- triclinic C8H11N4NaO8 [P-1, triclinic]: HSE06 hybrid DFT calculated minimum direct energy gap 3.98 eV, calculated energy gap including spin-orbit interaction 3.89 eV
- monoclinic chromium tin selenide Cr3Sn2Se6 [C2/m, monoclinic]: r2SCAN meta-GGA formation energy -0.62 eV atom⁻¹
- tetragonal Y5Ge2Sb [I4/mcm, tetragonal]: r2SCAN meta-GGA saturation magnetization 0.11 T, degree of spin polarisation at the Fermi energy 65 %
- tetragonal Cr4Pt15Cu intermetallic [P4/mmm, tetragonal]: r2SCAN meta-GGA average Cr Bader charge 1.20 e, average Pt Bader charge -0.35 e, average Cu Bader charge 0.48 e
- hexagonal UGa2 intermetallic [P6/mmm, hexagonal]: r2SCAN meta-GGA real permittivity ε′ at 633 nm 8.5, imaginary permittivity ε″ at 633 nm 23
- monoclinic rubidium lithium tungsten oxide RbLiWO4 [Cc, monoclinic]: HSE06 hybrid DFT calculated VBM–CBM gap 6.46 eV
- tetragonal La2ScMg5 intermetallic [I4/mmm, tetragonal]: r2SCAN meta-GGA product of resistivity and electron mean free path along the least favourable axis 25.7 ×10⁻¹⁶ Ω m², charge-current spin polarization P_j -9 %
- triclinic niobium molybdenum oxide Nb12MoO33 [P1, triclinic]: r²SCAN shifted to the HSE06 gap photon energy at which the direct absorption coefficient reaches 1 μm⁻¹ 4.08 eV, calculated absorption onset energy minus bandgap 0.65 eV, photon energy at which the direct absorption coefficient reaches 10 μm⁻¹ 4.48 eV, direct-transition absorption coefficient α(589 nm) 0.00 per μm, ideal solar cell efficiency for a 0.5 μm thick absorber with direct absorption only 0.1 %
- Y5SnSe4 [I4/m]: r²SCAN+rVV10 formation energy -1.84 eV atom⁻¹
- orthorhombic potassium lithium copper chloride KLiCu2Cl4 [I222, orthorhombic]: r²SCAN+rVV10 shifted to the HSE06 gap static index of refraction (electronic only) 1.77, ε_inf 3.12, refractive index at 589 nm 1.80, birefringence Δn at long wavelengths 0.023, birefringence at 589 nm 0.014, Abbe number (ν_d) 29
- Cu3Al [Pm-3n]: r2SCAN meta-GGA bulk elastic modulus 147 GPa
- K2AuH3 [C2/c]: r2SCAN meta-GGA energy offset between the first and second valence bands 0.00 eV
- trigonal hafnium titanium arsenide HfTiAs2 [P-3m1, trigonal]: r2SCAN meta-GGA real permittivity ε′ at 633 nm 0.94, imaginary permittivity ε″ at 633 nm 16
- Ca2NiPt3As4 [P-4m2]: r2SCAN meta-GGA product of resistivity and electron mean free path along the least favourable axis 27.1 ×10⁻¹⁶ Ω m²
- monoclinic cerium yttrium bromide CeYBr5 [P21/m, monoclinic]: r²SCAN+rVV10 energy above hull (E_hull) 0.0 meV per atom, cohesive energy (E_coh) 4.40 eV atom⁻¹, crystallographic density D_x 4.97 g/cm3
- ScMoNi6 [Pmm2]: r2SCAN meta-GGA number of electrons in occupied 3d states per Sc atom 2.1, DOS-weighted average of E − E_F over occupied Sc 3d states -2.59 eV, number of electrons in occupied 4d states per Mo atom 5.4, DOS-weighted average of E − E_F over occupied Mo 4d states -3.22 eV, number of electrons in occupied 3d states per Ni atom 8.8, DOS-weighted average of E − E_F over occupied Ni 3d states -2.07 eV
- K2MgMnF6 [P4/mmm]: r²SCAN+U hole effective mass along c 2.4 mₑ
- triclinic BaSbS2F [P-1, triclinic]: r²SCAN+rVV10 shifted to the HSE06 gap n (λ = 589 nm, E at 20° to c) 2.38, index of refraction at 3° to the b-axis for a wavelength of 589 nm 2.47, real part of the refractive index at 589 nm with the electric field 16° off the a axis 2.72
- orthorhombic scandium platinum gallium silicide Sc2Pt4GaSi [Amm2, orthorhombic]: r2SCAN meta-GGA interband imaginary permittivity ε″ at 0.5 eV 23, interband imaginary permittivity ε″ at 0.75 eV 16, interband imaginary permittivity ε″ at 1 eV 15, interband imaginary permittivity ε″ at 1.25 eV 13, interband imaginary permittivity ε″ at 1.5 eV 19, interband imaginary permittivity ε″ at 2 eV 20
- rhombohedral Mg3Ir2In2 intermetallic [R-3m, rhombohedral]: r2SCAN meta-GGA electric field gradient V_zz at In 18.4 ×10²¹ V/m², asymmetry parameter η of the In EFG tensor 0.00, size of the In NMR quadrupolar coupling C_Q 343 MHz, maximum indium nuclear quadrupole resonance (NQR) frequency 57.1 MHz
- monoclinic iron chromium selenide FeCr2Se4 [C2/m, monoclinic]: r2SCAN meta-GGA elastic tensor component C46 -11.2 GPa
- 3R β-CuSCN: r²SCAN shifted to the HSE06 gap index of refraction at 589 nm for light polarized perpendicular to the c-axis 1.97, n (E ∥ c, λ = 589 nm) 2.68
- monoclinic KEuSiS4 [P21/m, monoclinic]: r2SCAN meta-GGA formation energy -1.47 eV atom⁻¹
- monoclinic rubidium bismuth manganese telluride RbBiMnTe3 [P21/m, monoclinic]: r²SCAN+rVV10 Bader volume averaged over Rb sites 29.5 Å³, Bader volume averaged over Bi sites 26.5 Å³, Bader volume averaged over Mn sites 16.1 Å³, Bader volume averaged over Te sites 47.3 Å³
- monoclinic Ba2Cd(HPO4)2(H2PO4)2 [P21/c, monoclinic]: r2SCAN meta-GGA number of electrons in occupied 5p states per Ba atom 6.0, Ba 5p-band center vs. VBM (occupied states) -10.15 eV, number of electrons in occupied 4d states per Cd atom 10, Cd 4d-band center vs. VBM (occupied states) -5.58 eV, number of electrons in occupied 1s states per H atom 0.4, H 1s-band center vs. VBM (occupied states) -7.67 eV
- monoclinic La2(SeO4)3 [C2/c, monoclinic]: r2SCAN meta-GGA energy above hull (E_hull) 0.0 meV per atom, cohesive energy (E_coh) 4.65 eV atom⁻¹, crystallographic density D_x 4.25 g/cm3
- Sr3MgGe2O8 [C2/c]: r2SCAN meta-GGA Ge–O nearest-neighbor distance 1.73 Å, Mg–O nearest-neighbor distance 2.05 Å, Sr–O nearest-neighbor distance 2.39 Å
- orthorhombic Fe4CoIr5 intermetallic [Pmmm, orthorhombic]: r2SCAN meta-GGA formation energy -0.14 eV atom⁻¹
- orthorhombic GeSb2Te4 [Pbam, orthorhombic]: r²SCAN shifted to the HSE06 gap with spin–orbit coupling refractive index at 589 nm for light polarized along a 4.54, refractive index n along [010] at λ = 589 nm 4.35, n (E ∥ c, λ = 589 nm) 4.43 [experiment: GeSb2Te4 (amorphous): refractive index 4.1 (film, at 650 nm)]
- monoclinic cesium zinc manganese chloride CsZnMnCl5 [C2/c, monoclinic]: r²SCAN+U+rVV10 electric field gradient V_zz at Cs 6.73 ×10²¹ V/m², asymmetry parameter η of the Cs EFG tensor 0.16, size of the Cs NMR quadrupolar coupling C_Q 0.558 MHz, maximum cesium nuclear quadrupole resonance (NQR) frequency 0.119 MHz, electric field gradient V_zz at Zn -1.04 ×10²¹ V/m², asymmetry parameter η of the Zn EFG tensor 0.51
- monoclinic NaUO3Cl [P21/m, monoclinic]: HSE06 hybrid DFT calculated VBM–CBM gap 3.78 eV
- CaRuPtGe2 [I-4m2]: r2SCAN meta-GGA CIE 1976 lightness 72, color coordinate a* 4, CIELAB b* 4, C* (CIELAB color) 6